hexagonal Ag2Ba (space group P6/mmm), relaxed using the r2SCAN functional | DFT-PBEsol | ⟨v_F⟩ 7.46 ×10⁵ m/s
amorphous indium-zinc oxide (1:3 In:Zn), O atom (bonded to 5 Zn; to 4 Zn without the defect; 2.84 Å from the defect) at interstitial H (charge -1; as H on metal; nearest metals Zn at 1.7 Å, Zn at 1.7 Å, Zn at 2.6 Å, Zn at 2.6 Å and Zn at 2.7 Å) | HSE06 on r²SCAN geometries (remark: such values missed their lab check; a learned potential made the glass; usually not the lowest form at this charge; the sign means little, as η is near 1) | nuclear quadrupole coupling constant C_Q of ¹⁷O 1.88 MHz